We ran r2SCAN on Ti6LiC5O2 in R-3m, rhombohedral and found that its volumetric mass density is 4.64 g/cc, its E_hull (compound itself excluded from the hull) is 4 meV per atom, its cohesion energy is 6.78 eV atom⁻¹ and its DOS at the Fermi level is 0.18 per eV per atom.

We ran r2SCAN on BaSiC in F-43m, cubic and found that its K_0 is 24 GPa.

When Ru5Ag3Te10 in P21/c, monoclinic is calculated with r²SCAN+rVV10, the K_0 is 104 GPa.

We ran r²SCAN+U, quasi-harmonic to first order on CuLiO2 in I41/amd, tetragonal and found that its directionally averaged coefficient of linear thermal expansion α_L at 300 K from r2SCAN+U is 16.1 ppm/°C, its mean α_L (r²SCAN+U, 300–1000 K) is 18.8 ppm/°C, its r2SCAN+U Grüneisen parameter γ at 300 K is 1.62 and its r2SCAN+U thermal pressure coefficient at 300 K is 6.15 MPa/K.

When Si2C in P42/ncm, tetragonal (temperature: 900, bands: hse06, carriers: holes, doping: 19) is calculated with phonons at Γ and the response to a field (r²SCAN), the static relative permittivity supplied to AMSET is 10.8 and the effective polar optical phonon energy ħω_po is 93 meV.

We ran r2SCAN on Ti3Ni20P6 in R3m and found that its net spin moment is 0.00 μB per atom.

We ran r2SCAN on a (100)-oriented surface of epsilon-SnCu3 in Pmmn, orthorhombic and found that its surface energy σ is 1.02 J/m².

When Zn3Au2 in P-3m1, trigonal is calculated with r²SCAN+rVV10, from the Fermi surface, the average unscreened plasma frequency is 7.72 eV.

When BeSi7B55As7 in P1, triclinic is calculated with r²SCAN+rVV10, the net spin moment is 0.00 μB per atom.

We ran AMSET without the carriers' screening of phonons (r²SCAN's bands fitted to HSE06's, with spin-orbit coupling) on Cu2AuTaTe4 in P-42m (temperature: 600, bands: hse06, carriers: electrons, doping: 19) and found that its AMSET thermopower at n = 10¹⁹ cm⁻³ and T = 600 K is -417 uV/K, its maximum n-type power factor at 600 K (AMSET) is 16.3 μW/(cm K²), its peak n-type thermoelectric power factor S²σ at 600 K along the most favorable axis, from AMSET is 21.9 μW/(cm K²), its ratio of the maximum n-type power factor along the best axis to the worst-axis power factor at the same carrier concentration (AMSET, 600 K) is 4.0 and its peak n-type ZT at 600 K with an assumed lattice thermal conductivity is 0.69.

When Mn2Sr3O7 in I4/mmm, tetragonal is calculated with r2SCAN, the site magnetic moment (max.) is 2.41 Bohr magnetons, the magnetisation μ_0M is 0.00 T and the min(E_non-FM) − E_FM is -80 meV per magnetic atom.

We ran r²SCAN+rVV10 on Zr2Ni2InBi in I-42d and found that its volumetric mass density is 8.89 g/cc, its E_hull (compound itself excluded from the hull) is -74 meV per atom and its cohesion energy is 5.06 eV atom⁻¹.